defect complex of an oxygen vacancy and an added sulfur atom near the a-HfO2/a-In2O3 heterointerface, at a depth of 0.0 Å in amorphous HfO2 from interface 1 by DFT-HSE06 (remark: one site in one model; a metastable level; the glass itself may hold the carrier; includes a wider rearrangement of the stack; its depth differs with its charge; this method missed its lab check) -> trap energy ET − EV for the +3/+2 transition, with respect to the a-In2O3 valence band 0.93 eV